{"formula": "Hf3Rh4In", "sg": "R-3m, rhombohedral", "case": "neutral hafnium vacancy (VHf) (8-fold site), vs. pure elements, 32 atoms/cell", "xc": "PET-OMAD-S (machine-learned potential)", "defect formation energy [eV]": 2.50}
{"formula": "NbNi7", "sg": "P-6m2, hexagonal", "case": "neutral nickel vacancy (VNi) (site 1 of 3), 24-atom cell, Nb-rich growth conditions", "xc": "r2SCAN+SOC", "remark": "doubtful: it includes the strain energy of another functional's geometry", "defect formation energy [eV]": 1.64}
{"formula": "Cs2TiP2", "sg": "Ibam, orthorhombic", "case": "neutral cesium vacancy (VCs), vs. pure elements, 30 atoms/cell", "xc": "PBEsol", "defect formation energy [eV]": 1.80}
{"formula": "Sr2MgCu3As4", "sg": "P-4m2, tetragonal", "case": "neutral copper vacancy (VCu) (5-fold site), vs. pure elements, 40 atoms/cell", "xc": "r²SCAN", "defect formation energy [eV]": 0.38}